Calculated properties

Calculations on the tin-vacancy pair (SnGa–VZn) in InGaZnO₄ (indium gallium zinc oxide) [P2/m] (ordered-cation model, N↑ − N↓ equivalent to 1 μB at q = +2 and 0 μB at q = +1) with r²SCAN (remark: one charge is never the lowest (negative U); from an extrapolated curve; such values missed their lab check) yield a structural relaxation energy of the q = +2 state from the atomic positions of the q = +1 state of 0.93 eV and a SHR in charge state +2, from the geometry of charge state +1 of 30.
Calculations on a Ga atom (bonded to 4 O; 3.92 Å from the defect) at interstitial H (charge -1; as a hydroxyl; nearest metals In at 2.6 Å, In at 2.7 Å, In at 2.7 Å, In at 2.8 Å and In at 2.9 Å) in amorphous phase of In-Ga-Zn-O with 2:3:1 cation stoichiometry with LAK on r²SCAN geometries (remark: such values missed their lab check; a learned potential made the glass; it may ionize in a larger cell; metals trap two of the electrons, and in HSE06 such forms are almost never as stable as charge +1; includes a lasting rearrangement of the glass) yield a quadrupole interaction constant C_Q of the ⁷¹Ga nucleus of -12.4 MHz.
Calculations on substitutional O on the As site at the As-core 90° Shockley partial in AlAs (aluminum arsenide) [F4̄3m] (Burgers vector 1/6⟨112⟩, line along ⟨110⟩, glide plane (111), core structure: glide set, with the double-period reconstruction, one defect per 16.1 Å of line) with HSE06 on r²SCAN geometries (remark: the same calculation in r2SCAN missed its lab check in Si; includes the potential of a charged line, which depends on the cell) yield a defect–dislocation binding energy at midgap EF, q = -1 at the core and q = +1 in the bulk, positive for attraction of 2.43 eV and a binding energy to the dislocation in charge state -1 (positive = attractive) of 3.21 eV.
With G0W0@ωB97X-D3(BJ)//ωB97X-D3(BJ), we obtain for gaseous Co(CO)(NO)(py) (name: carbonyl(nitrosyl)(pyridine)cobalt) (remark: not checked against measurements; spin-contaminated) an ionization energy of occupied level 31, counted from the highest, degenerate levels grouped of 18.3 eV, an ionization energy of occupied level 32, counted from the highest, degenerate levels grouped of 18.8 eV, an ionization energy of occupied level 33, counted from the highest, degenerate levels grouped of 19.4 eV, an ionization energy of occupied level 34, counted from the highest, degenerate levels grouped of 21.2 eV, an ionization energy of occupied level 35, counted from the highest, degenerate levels grouped of 21.6 eV and an ionization energy of occupied level 36, counted from the highest, degenerate levels grouped of 25.3 eV.
With r²SCAN, we obtain for MgZnO₂, Pmc2₁ phase, with 12.5% of Zn replaced by Ga (2.6 × 10^21 cm^-3) (ordered alloy supercell, periodic charge-neutral doping, pristine r2SCAN lattice constants, SOC not included) (remark: not checked against measurements) a Fermi level referenced to the CBM in the charged, jellium-compensated undoped cell with as many conduction electrons of 1.576 eV.
With RPBE, we obtain for the carbon-indium pair (CGe–InGe) in Ge (at the measured lattice, charge -1, C3v symmetry, local vibrational mode: the 2nd highest of 2, mainly a stretch of In-C) a harmonic frequency calculated in the 64-atom host supercell with one k-point of 508 cm-1.
Calculations on the aqueous conversion of [Ce(NO2)(H2O)7]²⁺ (distorted capped square antiprismatic, doublet, ligand bound by 2 O) to [Ce(NO2)(H2O)8]²⁺ (tricapped trigonal prismatic, doublet, ligand bound by 1 N) (balanced by liquid water; ligand, in any protonation state: nitrite) with r²SCAN-D4/SMD//B3LYP-D4 with no outer waters (remark: not checked against measurements; Ce's f orbital was held fixed, which can move it by several kJ/mol) yield a ΔG°(25 °C) of 17.1 kJ mol⁻¹.
Calculations on wz-AlN:Ca,Ge with 16.7% Ca and 16.7% Ge as percentages of all cation sites (fully relaxed, one Al₃₂Ca₈Ge₈N₄₈ SQS, lowest unconstrained polarization switching pathway found for 48 f.u.) with LDA (remark: not checked against measurements) yield a ferroelectric switching energy barrier of 60.8 meV per formula unit.
With r²SCAN on HSE06 geometries, we obtain for the scandium-scandium pair (ScHf–ScHf) in monoclinic HfO₂ (charge -1, spin 1/2, about C1 symmetry, nucleus: Sc with 7 O at 2.06 to 2.33 Å, part of the defect, 2.17 Å from the atom with the most spin) (remark: this charge is never the stable one) a local spin population from Voronoi analysis of -0.011 electrons.
Calculations on a surface Ti atom (bonded to 5 O, and to O of the adsorbate; 1.5 Å below the adsorbate-free surface's top heavy atom) beside the adsorbed product of the step O-Ti(OEt)3* + H2O → O-Ti(OH)(OEt)2* + EtOH (earlier: Ti(OEt)4 monomer binds at O-H and loses OEt as EtOH) on TiO₂(001) (anatase, hydroxylated, terminal OH at 4.7 nm⁻²) (adsorbed at an areal density of 0.78/nm²) with PBEsol ΔSCF on r²SCAN+rVV10 geometries (remark: its lab check passed, but had no case like this; the real surface's full reconstruction is left out; its calibration, in a metal, may not carry over; the product may have lower forms; less sure for a transition metal in a compound) yield a Ti 2p3/2 binding energy (referenced to the vacuum level of the adsorbate-free surface, calibrated to one measured line) of 462.90 eV.
With r²SCAN+rVV10, we obtain for a free-standing (010) film of 2 cation layers cut from polar orthorhombic (Pca21) ZrO2 (polar axis c, with 2 × (O replaced by 2 F) on each face per 27 Å² cell) (remark: not checked against measurements; the bare film is only metastable; it may have no barrier to the lower form; only metastable) an ionization energy shift with respect to the bare film (referenced to the bulk band edge, average of both faces) of 2.73 eV.
Calculations on CH₃CH(CH₃)OH(ads) → CH₃C(CH₃)OH(ads) + H(ads) on Ir(111) at a PF₃ precoverage of 2.9 nm⁻² (periodic surface cell of 1.03 square nanometres) with harmonic transition-state theory on RPBE//rev-vdW-DF2 (remark: may be too fast, as any rise to the separated fragments isn't counted) yield a log10 kf(200 °C) in s⁻¹ of 5.3, a log10 kf(300 °C) in s⁻¹ of 6.8 and a log10 kf(400 °C) in s⁻¹ of 7.8.
With r²SCAN+rVV10, we obtain for the band of the Si-O stretch of OH bonded to Si (mixed with the motion of the slab's own bonds; the higher in wavenumber of 2 such; one mode per cell) at the reacting site before the step O-HfCl3* + H2O2 → O-HfCl2(OOH)* + HCl (earlier: HfCl4 binds at O-H and loses Cl as HCl) on α-cristobalite SiO2(101) with 4.9 single silanols per nm² (1.6 nm² cell) an average interatomic distance in the bonds that stretch of 1.612 Å, a Cartesian IFC between the bonded atoms in the bond direction of 29.6 eV/Å² and a contrib. of named motion to band of 76 %.
With r²SCAN, we obtain for a Zn atom (neighbours O at 1.95, 1.97, 1.99 and 2.02 Å; nearest metal Zn at 2.90 Å; 2.44 Å from the defect) at interstitial H (charge +1; as a hydroxyl; nearest metals Zn at 2.4 Å, Zn at 2.6 Å, Zn at 3.1 Å, Ga at 3.1 Å and Zn at 3.1 Å) in amorphous gallium-zinc oxide (1:5 Ga:Zn) (remark: not checked against measurements; a learned potential made the glass; without the cell's charged background, about 0.2 eV higher per unit of positive charge; with the core hole its sign may differ) an initial-state Zn 1s core-level shift (CLS) from the mean Zn binding energy in the defect-free film of 0.23 eV and a Zn 1s binding energy shift in the initial-state approximation, relative to the same atom without the defect of 0.26 eV.
With harmonic transition-state theory on rev-vdW-DF2, we obtain for the reaction Al(CH3CH(CH2)CH3)3* → Al(CH3CH(CH2)CH3)2* + CH3CH(CH2)CH3* on Al-terminated θ-CuAl2(001) precovered with 1.6 dmap per nm² (1.83 nm² cell, dmap: 1-dimethylamino-2-propoxide) (remark: this method missed its lab check on clean surfaces' barriers; the surface itself rearranges; the layer rearranges into a higher form than its reference, and a lower one may exist; may be too fast, as any rise to the separated fragments isn't counted) a log10 of the reactive uptake coefficient at 300 °C, excluding site blocking by the layer of -2.9.
With r²SCAN, we obtain for Ru on Mg's site in MgAl2O4 spinel [Fd-3m] a Bader charge of the Ru atom in charge state -2 of -0.08 e.
Calculations on the cadmium-manganese pair (CdGa–MnGa) in GaN (gallium nitride) (ground-state configuration in each charge state) with DD-r²SCAN (remark: not checked against measurements) yield a lowest principal value of the defect elastic dipole, q = +1, Fermi energy at the valence-band maximum (expansion positive) of 6.8 eV, an elastic dipole P_mid (intermediate eigenvalue, positive for outward expansion of the crystal), charge +1, EF = VBM of 9.8 eV and a largest principal value of the elastic dipole tensor in charge state +1 with the Fermi level at the VBM (positive for lattice expansion) of 10.0 eV.
With RPBE//rev-vdW-DF2, we obtain for the formation of Al(CH₃)₂* and H* from AlH(CH₃)₂* on the Al/Sc-terminated Al₃Sc(111) slab with Br preadsorbed at an areal density of 8.6 nm⁻² (periodic surface cell of 1.16 square nanometres) (remark: the saddle has no imaginary mode on a rigid slab; it binds differently on the clean surface; the top lies below the separated reactants or products) a change in transition-state energy from the clean surface, with both energies relative to the gas of 1.16 eV.
Calculations on the reaction CH2C(C)NCCHN* → CHC(C)NCCHN* + H* on Co/Si-terminated CoSi2(110) with optB88-vdW//rev-vdW-DF2 (remark: not checked against measurements) yield a surface reaction energy ΔE, each adsorbate in its own cell of 0.23 eV.
Calculations on an In atom (bonded to 6 O; 3.49 Å from the defect) at interstitial H (charge -1; as H on metal; nearest metals In at 1.8 Å, In at 3.1 Å, In at 3.4 Å, In at 3.5 Å and In at 3.5 Å) in amorphous phase of In-Ga-Zn-O with 4:1:1 cation stoichiometry with r²SCAN (remark: such values missed their lab check, which had only other elements; a learned potential made the glass; usually not the lowest form at this charge) yield a C_Q(¹¹⁵In) of -198 MHz and an EFG asymmetry parameter η of 0.76.
With optB88-vdW//rev-vdW-DF2, we obtain for adsorbed CH₃CH₂CH₃ on Al-terminated Ni₂Al₃(101̄1) (remark: the same calculation in rev-vdW-DF2 missed its lab check on binding energies) a Gibbs free energy change on adsorption (harmonic) at 200 °C and 10 Pa of 0.67 eV, a Gibbs free energy change on adsorption (harmonic) at 300 °C and 10 Pa of 0.88 eV and a Gibbs free energy change on adsorption (harmonic) at 400 °C and 10 Pa of 1.08 eV.
With r²SCAN, we obtain for a Zn atom (bonded to 4 O at 1.94 to 2.08 Å) in amorphous phase of In-Ga-Zn-O with 2:1:3 cation stoichiometry (defect-free, melt-quenched sample 3) (remark: such values missed their lab check; a learned potential made the glass) a C_Q (e²qQ/h) of ⁶⁷Zn of 19.2 MHz and an EFG asymmetry parameter η of 0.25.
With HSE06 on r²SCAN geometries, we obtain for F-43m BP with [Se_P] = 2.7×10²¹ cm⁻³ (6.25% of P sites) (periodically repeated neutral dopants, lattice constants fixed at the undoped r2SCAN values, no SOC) (remark: not checked against measurements) a folding-corrected band slope dE/dk at the Fermi surface relative to the undoped band's of 1, a fraction of spectral weight remaining in the unfolded band at the Fermi surface (FS) of 90 %, a fraction of the band's weight on selenium at the Fermi surface of 7.0 % and a site-projected band weight at the Fermi surface (replaced atom, before doping) of 3.9 %.
With r²SCAN, we obtain for an isolated [21̄1̄0] wire in vacuum, 0.58 nm in diameter, of Ta₂N (tantalum nitride) [P3̄m1] (periodic Ta₄N₂ cell of 6 atoms, current parallel to the wire, at 300 K) (remark: not checked against measurements; magnetic here, unlike the bulk, perhaps spuriously) a ballistic conductance of 4.00 G₀, a G_ballistic/A of 1.19 ×10¹⁵ S/m², an area-normalized ballistic conductance relative to bulk of 1.69, a conductivity ratio σ/σ_bulk assuming equal, constant relaxation times of 1.81 and a majority-spin fraction of the ballistic conductance of 62 %.